DFT results

formula, symmetry, system, theory, result
Ba12 O20 Ti1, #81, -, r2SCAN, density 5.21 g/cm³; energy above competing phases 154 meV/atom; cohesive energy 4.96 eV/atom
Ag1 Hf3 Te1, #63, -, r2SCAN+rVV10, density 11.86 g/cm³; energy above competing phases 221 meV/atom; cohesive energy 5.34 eV/atom; states at Fermi level 0.79 per eV per atom
Cu6 Na1 O18 Rh9, #12, -, r2SCAN, density 6.53 g/cm³; energy above competing phases 29 meV/atom; cohesive energy 4.53 eV/atom; states at Fermi level 0.30 per eV per atom
Cd15 Hg11 Se6 Te20, #160, -, r2SCAN+rVV10, density 6.48 g/cm³; energy above competing phases 39 meV/atom; cohesive energy 2.19 eV/atom
Ir1 Mg6 O36 V11, #8, nonmagnetic calculation, r2SCAN, density 4.05 g/cm³; cohesive energy 5.68 eV/atom
ZnGa2SnP4, I-4, -, r2SCAN, density 4.34 g/cm³; energy above competing phases 4 meV/atom; cohesive energy 3.39 eV/atom
Na2ThN2, P-3m1, -, r2SCAN+rVV10, density 6.51 g/cm³; energy above competing phases 50 meV/atom; cohesive energy 4.54 eV/atom
Li1 O16 V7, #6, -, r2SCAN, density 3.82 g/cm³; energy above competing phases 29 meV/atom; cohesive energy 5.88 eV/atom; states at Fermi level 0.18 per eV per atom
LiRu, P-3m1, -, r2SCAN, density 5.98 g/cm³; cohesive energy 3.86 eV/atom; states at Fermi level 0.615 per eV per atom
Ti3In2N, R3m, -, r2SCAN, density 6.49 g/cm³; energy above competing phases 204 meV/atom; cohesive energy 4.63 eV/atom; states at Fermi level 0.66 per eV per atom
Co1 Eu1 P1, #194, -, r2SCAN, density 7.28 g/cm³; energy above competing phases 122 meV/atom; cohesive energy 4.29 eV/atom; states at Fermi level 1.01 per eV per atom
Li2PdPtIn, R3m, -, r2SCAN, density 9.18 g/cm³; energy above competing phases 76 meV/atom; cohesive energy 3.62 eV/atom; states at Fermi level 0.35 per eV per atom
Mg1 Rb2 S3, #2, -, r2SCAN+rVV10, density 2.74 g/cm³; energy above competing phases 46 meV/atom; cohesive energy 3.39 eV/atom
B2 Cr1 Ga1 O6, #148, -, r2SCAN, density 4.61 g/cm³; energy above competing phases 1 meV/atom; cohesive energy 5.98 eV/atom
Be4 Hf1 O7 Pb1, #186, -, r2SCAN, density 7.24 g/cm³; cohesive energy 6.28 eV/atom
Pd4ZnAs, Pnma, -, r2SCAN, density 10.34 g/cm³; energy above competing phases 31 meV/atom; cohesive energy 3.87 eV/atom; states at Fermi level 0.36 per eV per atom
Ga4 Ir1 Sr1, #51, -, r2SCAN, density 7.93 g/cm³; energy above competing phases 37 meV/atom; cohesive energy 3.91 eV/atom; states at Fermi level 0.26 per eV per atom
Al6 Mg4 S13, #217, -, r2SCAN, density 1.99 g/cm³; cohesive energy 4.25 eV/atom
Hf3Si4SbTe, Cmcm, -, r2SCAN, density 8.80 g/cm³; energy above competing phases 53 meV/atom; cohesive energy 5.32 eV/atom; states at Fermi level 0.21 per eV per atom
Gd2YHO3ClF, P-3m1, -, r2SCAN+rVV10, density 6.01 g/cm³; energy above competing phases 62 meV/atom; cohesive energy 6.22 eV/atom
HfZr3N2, P-3m1, -, r2SCAN, density 8.24 g/cm³; energy above competing phases 29 meV/atom; cohesive energy 6.85 eV/atom; states at Fermi level 0.68 per eV per atom
CuV2O5, P-1, -, r2SCAN, density 4.42 g/cm³; energy above competing phases -5 meV/atom; cohesive energy 5.62 eV/atom
Ga1 Ge1 Ni1, #216, -, r2SCAN, density 7.51 g/cm³; energy above competing phases 30 meV/atom; cohesive energy 4.06 eV/atom; states at Fermi level 0.33 per eV per atom
In4 Ni3 Rb1, #166, -, r2SCAN+rVV10, density 6.84 g/cm³; energy above competing phases 18 meV/atom; cohesive energy 3.47 eV/atom; states at Fermi level 0.65 per eV per atom